Relaxed structures from a DFT study of Zn on Si's site next to interstitial Co in Si (Fd-3m)

They can include metastable forms and reference structures, such as a clean host or a free molecule. Learned potentials proposed many of the starting structures, and made any amorphous part.

A periodic cell (CoSi215Zn, net moment 1 μB), relaxed in HSE06:
217
Lattice="16.3327 0 0 0 0 16.3327 0 -16.3327 0" pbc="T T T"
Si 3.389 -12.876 0.627
Si 8.901 -2.056 0.627
Si 0.689 -15.656 0.692
Si 6.12 -15.657 0.694
Si 11.577 -15.651 0.677
Si 8.852 -12.926 0.675
Si 14.296 -12.929 0.676
Si 0.68 -10.202 0.678
Si 6.126 -10.201 0.677
Si 11.57 -10.207 0.678
Si 3.404 -7.479 0.683
Si 8.848 -7.482 0.676
Si 14.294 -7.484 0.68
Si 0.685 -4.76 0.687
Si 6.122 -4.756 0.692
Si 11.576 -4.764 0.678
Si 3.408 -2.037 0.704
Si 14.298 -2.041 0.683
Si 10.211 -14.286 2.032
Si 15.654 -14.289 2.041
Si 4.711 -14.236 1.995
Si 2.037 -11.562 2.043
Si 7.492 -11.567 2.032
Si 12.935 -11.568 2.036
Si 4.765 -8.843 2.041
Si 10.21 -8.843 2.036
Si 15.655 -8.842 2.041
Si 7.488 -6.124 2.041
Si 12.935 -6.122 2.041
Si 10.215 -3.408 2.043
Si 7.542 -0.734 1.995
Si 12.935 -0.68 2.041
Si 2.052 -6.114 2.05
Si 4.785 -3.377 2.067
Si 15.664 -3.393 2.05
Si 2.068 -0.66 2.067
Si 8.863 -15.663 3.393
Si 14.296 -15.653 3.403
Si 3.409 -15.57 3.396
Si 0.667 -12.917 3.405
Si 6.115 -12.914 3.393
Si 11.577 -12.931 3.397
Si 3.403 -10.204 3.4
Si 8.847 -10.2 3.397
Si 14.29 -10.202 3.4
Si 0.684 -7.481 3.403
Si 6.124 -7.481 3.403
Si 11.576 -7.488 3.4
Si 8.86 -4.778 3.405
Si 14.296 -4.761 3.403
Si 3.408 -4.745 3.417
Si 0.7 -2.037 3.417
Si 6.207 -2.035 3.396
Si 11.574 -2.042 3.4
Co 6.055 -15.722 3.526
Si 10.234 -11.544 4.747
Si 2.028 -14.272 4.756
Si 12.935 -14.292 4.762
Si 7.546 -14.232 4.777
Si 4.755 -11.568 4.77
Si 15.643 -11.559 4.762
Si 2.042 -8.845 4.765
Si 7.486 -8.843 4.762
Si 12.932 -8.845 4.761
Si 4.764 -6.121 4.767
Si 10.218 -6.134 4.762
Si 15.638 -6.139 4.766
Si 2.015 -3.43 4.795
Si 7.506 -3.417 4.756
Si 12.932 -3.403 4.765
Zn 4.609 -0.837 4.789
Si 10.21 -0.69 4.77
Si 15.657 -0.681 4.767
Si 0.689 -15.657 6.126
Si 11.574 -15.656 6.121
Si 6.195 -15.582 6.114
Si 3.385 -12.922 6.122
Si 8.9 -12.878 6.14
Si 14.293 -12.931 6.124
Si 0.677 -10.206 6.124
Si 6.122 -10.203 6.121
Si 11.58 -10.198 6.127
Si 3.401 -7.484 6.126
Si 8.847 -7.484 6.124
Si 14.284 -7.493 6.127
Si 0.655 -4.79 6.131
Si 6.121 -4.756 6.126
Si 11.572 -4.768 6.124
Si 8.855 -2.06 6.122
Si 14.294 -2.043 6.126
Si 3.335 -2.11 6.207
Si 4.744 -14.307 7.455
Si 10.21 -14.302 7.484
Si 15.655 -14.296 7.483
Si 2.036 -11.564 7.491
Si 7.476 -11.568 7.484
Si 12.929 -11.573 7.484
Si 15.648 -8.85 7.488
Si 4.761 -8.846 7.487
Si 10.205 -8.848 7.484
Si 2.035 -6.133 7.493
Si 7.482 -6.123 7.483
Si 12.927 -6.129 7.488
Si 4.737 -3.44 7.512
Si 10.214 -3.409 7.491
Si 15.645 -3.41 7.493
Si 2.005 -0.708 7.513
Si 7.47 -0.701 7.454
Si 12.932 -0.684 7.487
Si 3.393 -15.669 8.835
Si 8.833 -15.662 8.831
Si 14.291 -15.654 8.848
Si 0.679 -12.933 8.847
Si 6.115 -12.945 8.831
Si 11.568 -12.932 8.846
Si 3.4 -10.206 8.849
Si 8.845 -10.21 8.846
Si 14.289 -10.212 8.848
Si 6.124 -7.486 8.848
Si 11.565 -7.489 8.848
Si 8.844 -4.766 8.847
Si 6.108 -2.052 8.835
Si 11.571 -2.045 8.849
Si 0.676 -7.492 8.852
Si 3.398 -4.793 8.873
Si 14.285 -4.769 8.852
Si 0.652 -2.047 8.873
Si 2.045 -14.297 10.202
Si 7.478 -14.3 10.196
Si 12.928 -14.294 10.206
Si 4.761 -11.576 10.201
Si 10.206 -11.572 10.204
Si 15.651 -11.572 10.208
Si 2.039 -8.849 10.214
Si 7.484 -8.85 10.206
Si 12.929 -8.849 10.207
Si 4.761 -6.141 10.224
Si 10.205 -6.127 10.208
Si 15.651 -6.126 10.212
Si 2.036 -3.409 10.213
Si 7.481 -3.4 10.202
Si 12.929 -3.406 10.214
Si 4.76 -0.685 10.202
Si 10.202 -0.684 10.201
Si 15.637 -0.684 10.224
Si 0.682 -15.655 11.569
Si 6.12 -15.657 11.565
Si 11.563 -15.654 11.565
Si 3.402 -12.934 11.566
Si 8.843 -12.935 11.558
Si 14.289 -12.932 11.568
Si 0.678 -10.211 11.57
Si 6.124 -10.215 11.565
Si 11.567 -10.21 11.567
Si 3.4 -7.491 11.578
Si 8.845 -7.489 11.568
Si 14.29 -7.488 11.57
Si 0.679 -4.766 11.576
Si 6.123 -4.763 11.569
Si 11.566 -4.767 11.57
Si 3.401 -2.044 11.568
Si 8.843 -2.043 11.566
Si 14.287 -2.045 11.578
Si 4.764 -14.294 12.928
Si 10.202 -14.291 12.925
Si 15.653 -14.292 12.927
Si 2.042 -11.57 12.927
Si 7.487 -11.575 12.925
Si 12.93 -11.57 12.928
Si 4.766 -8.846 12.925
Si 10.208 -8.848 12.928
Si 15.652 -8.847 12.931
Si 2.042 -6.123 12.938
Si 7.486 -6.125 12.927
Si 12.931 -6.125 12.931
Si 4.763 -3.401 12.932
Si 10.207 -3.403 12.927
Si 15.654 -3.403 12.938
Si 2.044 -0.682 12.932
Si 7.483 -0.681 12.928
Si 12.932 -0.679 12.925
Si 3.406 -15.653 14.294
Si 8.843 -15.651 14.29
Si 14.293 -15.653 14.289
Si 0.679 -12.93 14.287
Si 6.126 -12.934 14.289
Si 11.568 -12.932 14.286
Si 3.4 -10.194 14.277
Si 8.846 -10.21 14.286
Si 14.291 -10.208 14.29
Si 0.68 -7.484 14.294
Si 6.125 -7.484 14.289
Si 11.57 -7.487 14.29
Si 3.404 -4.76 14.298
Si 8.847 -4.766 14.287
Si 14.294 -4.765 14.294
Si 0.685 -2.041 14.298
Si 6.124 -2.039 14.294
Si 11.584 -2.045 14.277
Si 2.038 -14.293 15.648
Si 12.934 -14.288 15.648
Si 10.211 -11.566 15.645
Si 15.655 -11.567 15.65
Si 4.772 -11.541 15.623
Si 7.49 -8.844 15.648
Si 7.484 -3.407 15.648
Si 10.237 -0.673 15.623
Si 7.486 -14.291 15.664
Si 2.044 -8.842 15.653
Si 12.932 -8.845 15.652
Si 4.768 -6.121 15.655
Si 10.211 -6.122 15.65
Si 15.656 -6.122 15.657
Si 2.048 -3.397 15.665
Si 12.936 -3.401 15.653
Si 4.759 -0.686 15.664
Si 15.657 -0.677 15.655
